Simulation summary

r²SCAN+D3(BJ) run on PAsO4 (Pnma), atomically thin sheet, 2L finished: cleavage energy = 1.02 J/m2
HSE03 run on BaAlSiH (P3m1), (11-20) surface, 10.8 Å film finished: electron affinity = 3.10 eV
WC run on (100) Zn2MgO3 surface (Cmc2_1), 4.9-Å-thick slab (remark: doubtful: it includes the strain energy of another functional's geometry) finished: surface energy = 1.32 J/m2
PW91 run on Pd6Si2Ge (P-6) finished: density of states within about 0.4 eV of the Fermi level = 0.215 states/eV per atom
HSE run on (11-20) AlGa2As3 surface (P3m1), 6.0-Å-thick slab finished: calculated band gap = 0.82 eV
GGA-PBEsol run on AlNi2Ti (Fm-3m), neutral antisite aluminum on the nickel sublattice, 32 atoms per supercell finished: density of states within about 0.4 eV of the Fermi level = 0.718 states/eV per atom
PET-OMAD-S+D3(BJ) (machine-learned potential) run on ordered WS1.5Se0.5 (Cm), atomically thin sheet, 1-layer slab finished: cleavage energy = 0.91 J/m2
HSE run on ordered Sn0.5Ge0.5BiSbTe4, atomically thin sheet (remark: doubtful) finished: ionization energy = 5.12 eV